{"formula": "CHCHCCH/Ru(10-11)", "xc": "rev-vdW-DF2", "remark": "this method missed its lab check", "E_form using CH₄ gas and H₂ gas as references [eV]": 2.92}
{"formula": "clean TiN(100) surface", "case": "full inhibitor layer of methanesulfonic acid (bound by MeSO3H → CH3SO3* + ½ H2), supercell area 1.78 nm², surface density 5.6 molecules per nm²", "xc": "r2SCAN+rVV10", "maximum pinhole diameter after loss of the most weakly bound molecule [angstrom]": 3.0, "fractional coverage based on van der Waals radii": 1, "diameter of the widest gap between adsorbed molecules [angstrom]": 0.0, "average height of each molecule's highest atom above the surface [angstrom]": 4.5}
{"formula": "amorphous In-Ga-Zn-O (In:Ga:Zn = 1:3:6)", "case": "In atom (bonded to 5 O at 2.05 to 2.44 Å), melt-quench model no. 3, without defects", "xc": "r²SCAN", "remark": "such values missed their lab check, which had only other elements; a learned potential made the glass", "¹¹⁵In C_Q [MHz]": -374, "EFG tensor asymmetry": 0.41}
{"formula": "Hf-doped In₂O₃ (Ia-3, 6.25% of In sites substituted, 1.9×10²¹ cm⁻³)", "case": "periodic neutral impurity centers of point group 2, first coordination shell of 6 O, pristine r2SCAN lattice vectors, non-SOC calculation", "xc": "TASK on r2SCAN geometries", "remark": "not checked against measurements; another form is close in energy, and other methods may prefer it", "height of the Fermi level above the conduction band bottom [eV]": 1.509}
{"formula": "gas-phase dissociative ionization e⁻ + GaMe2(NHtBu) → GaMe(NHtBu) + CH3⁺ + 2 e⁻", "xc": "B2GP-PLYP-D3(BJ)//ωB97X-D3(BJ)", "remark": "not checked against measurements", "thermodynamic threshold (T = 0 K) [eV]": 12.96}
{"formula": "V_GaH_2 near the interface of amorphous HfO₂ on amorphous InGa₃Zn₂O₈", "case": "3.0 Å deep in a-InGa₃Zn₂O₈, measured from interface 1", "xc": "TASK", "remark": "one site in one model; shallow levels aren't counted; the passivant doesn't stay bonded at the defect; includes a wider rearrangement of the stack", "thermodynamically stable charge state with E_F at the valence band maximum of amorphous InGa₃Zn₂O₈ [e]": 2, "stable charge state at the CBM of amorphous InGa₃Zn₂O₈ [e]": -1}
{"formula": "bare Cu(111)", "case": "isopropoxodimethylaluminium adsorbed on a full inhibitor layer of acetic acid (bound by AcOH → C2H3O2* + ½ H2; 6.7 per nm²), 1.48 nm² cell, gas at 10 Pa", "xc": "transition-state theory on optB88-vdW//r2SCAN+rVV10", "remark": "not checked against measurements; the inhibitors move aside, over an unknown barrier; with estimated vibrations", "log10 θ_eq of the intact molecule at 250 °C, neglecting reactions": -8.2}
{"formula": "gas-phase ion-pair formation e⁻ + AlCl2(NEtMe) → AlCl2⁻ + NEtMe⁺ (rearranged) + e⁻", "xc": "B2GP-PLYP-D3(BJ)//ωB97X-D3(BJ)", "remark": "not checked against measurements", "thermodynamic threshold (T = 0 K) [eV]": 6.91}
{"formula": "α-cristobalite SiO2(101) with 4.9 single silanols per nm²", "case": "surface O atom (bonded to H and Si, and to Hf of the adsorbate; donating an H bond to O; level with the adsorbate-free surface's top heavy atom) beside the adsorbed product of the step O-HfCl3* + H2S → O-HfCl2(SH)* + HCl (earlier: HfCl4 binds at O-H and loses Cl as HCl), coverage 0.61 per nm²", "xc": "HSE06 ΔSCF on r2SCAN+rVV10 geometries", "remark": "its lab check passed, but had no case like this; the product may have lower forms", "O 1s core-level binding energy (CLBE, from the surface's pre-adsorption vacuum level, aligned to one measured peak) [eV]": 539.46, "O 1s binding energy shift relative to the substrate peak [eV]": 1.51}
{"formula": "organosilica glass (SiCOH) with Si:CH3 = 3:2 (model composition Si₂₇C₁₈O₄₅H₅₄)", "case": "reaction Si-O + HBr → Si-Br + H-O of one molecule with one Si-O bond, single site chosen for a low-energy transition state: bond length 1.63 Å, Si under attack with 3 O and 1 C neighbors, departing O with 2 Si neighbors and a bond angle of 140°", "xc": "rev-vdW-DF2 on r2SCAN+rVV10 geometries", "remark": "the same calculation in r2SCAN+rVV10 missed its lab check on reaction energies; the glass is a bond-switching model", "E(product) − E(empty glass) − E(free molecule) [eV]": -0.15}
{"formula": "amorphous Si3N4 with 4.3 NH2 and 4.3 NH per nm²", "case": "HfI4 adsorbed on a full inhibitor layer of acetylacetone (enol) (bound by Hacac + NH2* → C5H7O2* + NH3; 3.4 per nm²), 1.16 nm² cell", "xc": "r2SCAN+rVV10", "remark": "not checked against measurements; one patch of a glass that a learned potential made; the slab has a lower form", "energy of molecular adsorption, with negative values meaning bound [eV]": -1.54}
{"formula": "atomic F adsorbed on Si-terminated Mo5Si3(110)", "xc": "detailed balance with unit sticking on r2SCAN+rVV10//rev-vdW-DF2", "remark": "the same calculation in rev-vdW-DF2 missed its lab check on binding energies", "lg(k_des/s⁻¹) at T = 200 °C": -37.3, "lg(k_des/s⁻¹) at T = 300 °C": -28.3, "lg(k_des/s⁻¹) at T = 400 °C": -21.9}
{"formula": "amorphous-phase InGaZnO₄", "case": "one He atom, static, min.-energy site, 1 cell, d(center–nearest atom) = 2.27 Å in pristine glass, min. contact d(He···Ga) = 2.31 Å", "xc": "r2SCAN+rVV10", "remark": "a learned potential made the glass", "maximum guest harmonic frequency in the frozen-host approximation [cm-1]": 430, "2nd largest harmonic wavenumber of the guest species with the host immobilized [cm-1]": 250, "3rd highest harmonic frequency from the guest-only partial Hessian [cm-1]": 200}
{"formula": "gas-phase reaction Al(N(CH3)2)2(iPr-amd) → AlH(N(CH3)2)(iPr-amd) + CH3NCH2", "case": "iPr-amd: N,N'-diisopropylacetamidinate", "xc": "PBE0-D3(BJ)", "remark": "the same calculation in ωB97M-V missed its lab check on main-group barriers", "activation enthalpy ΔH‡ at 298 K, one step [kJ mol⁻¹]": 213.5, "Eyring activation entropy at 298 K and 1 bar (single step) [J/(mol K)]": -17}
{"formula": "thermal ALD of Rh on Rh(111) from Rh(MeCp)(chd), then HI, then H2", "case": "doses: 10 Pa for 2 s then 100 Pa for 10 s then 100 Pa for 10 s, with 5 s purges, chd: 1,3-cyclohexadiene", "xc": "a mean-field microkinetic model on optB88-vdW//rev-vdW-DF2 (worse than guessing on published processes)", "remark": "this model missed its lab check; the model has no sink for the precursor's carbon, so any that stays limits growth; self-limited growth", "net GPC (Rh, 400 °C) [atoms/nm²]": 1.9}
{"formula": "graphene-supported Ti_3 cluster", "case": "adsorption only, no surface reaction", "xc": "r2SCAN+rVV10", "remark": "this method missed its lab check", "energy of the heaped or upright form less the flat-lying form [eV]": 0.85}
{"formula": "β-ZrF₄ (100) facet", "case": "ligand transfer F* + Sn(acac)2 → acac* + SnF(acac), which hands acac to a top Zr atom (originally bonded to 6 F), simulation cell with a 1.54 nm² cross-section parallel to the surface", "xc": "HSE06-D3(BJ)//r2SCAN+rVV10", "remark": "r2SCAN+rVV10 missed its lab check on barriers; a lower path may exist", "intrinsic barrier from the adsorbed state [eV]": 0.01, "E_TS − E_separated reactants [eV]": -1.71, "energy barrier of the back reaction from the adsorbed products [eV]": 1.07, "overall barrier height with desorption, max(E_j − E_i) for state j after state i [eV]": 1.57}
{"formula": "H-stacked MoSe₂-on-WSe₂ bilayer in metal-over-metal (AbA CbC) registry", "case": "site letters run upward, anions uppercase, layers constrained to equal in-plane lattice constants, doped between two symmetric gate electrodes, Fermi statistics at 300 K, nuclei fixed", "xc": "LDA", "remark": "not checked against measurements", "fraction of carriers in layer 1 from the bottom at an electron density of 0.3×10¹³ cm⁻²": 0.28, "fraction of carriers in layer 2 from the bottom at an electron density of 0.3×10¹³ cm⁻²": 0.72, "fraction of carriers in layer 1 from the bottom at an electron density of 1×10¹³ cm⁻²": 0.30, "fraction of carriers in layer 2 from the bottom at an electron density of 1×10¹³ cm⁻²": 0.70, "fraction of carriers in layer 1 from the bottom at an electron density of 3×10¹³ cm⁻²": 0.33, "fraction of carriers in layer 2 from the bottom at an electron density of 3×10¹³ cm⁻²": 0.67}
{"formula": "hydroxylated α-Al2O3(0001), with 15.3 bridging OH per nm²", "case": "Ga atom (in C4H10Ga; bonded to 2 C, and to 2 O of the surface) of the adsorbed product of the step O-H* + GaEt3 → O-GaEt2* + C2H6, coverage 0.73 per nm²", "xc": "HSE06 ΔSCF on r2SCAN+rVV10 geometries", "remark": "its lab check passed, but had no case like this; its calibration, in a metal, may not carry over; the product may have lower forms", "Ga 2p3/2 core-level binding energy (CLBE, from the surface's pre-adsorption vacuum level, aligned to one measured peak) [eV]": 1120.73}
{"formula": "Heusler GaNbNi₂", "case": "at the r2SCAN equilibrium geometry", "xc": "HSE06", "remark": "the lattice has imaginary phonons at 295 K in one or more functionals", "ρ₀λ product (constant mean free path approximation) [×10⁻¹⁶ Ω m²]": 13.6}
{"formula": "gas-phase reaction CF3CHCHC(CF3)O → CF2CHCHC(CF3)O + F", "xc": "rev-vdW-DF2//PBE0-D3(BJ)", "remark": "not checked against measurements", "ΔH_rxn at 298 K [kJ mol⁻¹]": 432.8}
{"formula": "Ge (germanium)", "case": "Va_{Ge}–N_{Ge} pair, M_tot = 1 μ_B at q = 0, M_tot = 0 μ_B at q = -1", "xc": "HISS", "remark": "the spin is unsure; a lower electronic state was found; such values missed their lab check", "vertical emission energy for recombination of a conduction band electron with the defect in charge state 0 [eV]": 0.41, "vertical absorption energy for exciting an electron from the defect at charge -1 to the conduction band [eV]": 0.88, "vertical PL energy, valence band hole captured by the defect at q = -1 [eV]": 0.18, "vertical absorption energy for exciting a valence band electron to the defect at charge 0 [eV]": 0.65}
{"formula": "the gas-phase reaction GeH3(SiMe3) → GeH3 + SiMe3", "xc": "a collision-limit estimate on ωB97M-V//PBE0-D3(BJ)", "remark": "not checked against measurements", "common logarithm of an upper bound on the high-pressure-limit rate constant in s⁻¹ at 200 °C": -16.5, "common logarithm of an upper bound on the high-pressure-limit rate constant in s⁻¹ at 300 °C": -10.5, "common logarithm of an upper bound on the high-pressure-limit rate constant in s⁻¹ at 400 °C": -6.2}
{"formula": "H/Si(001)-(2×1), H-covered everywhere but the reaction site", "case": "reaction SiH2* → Si* + H2(g) (elimination from an adsorbed fragment; the group's H leaves with one of its own H atoms) bridging the two atoms of one dimer (Si and Si), cell cross-section 2.36 nm² parallel to the surface", "xc": "r2SCAN+rVV10", "remark": "not checked against measurements; a higher saddle may lie on the way", "energy barrier [eV]": 1.91, "reverse activation energy from an intermediate [eV]": 1.19}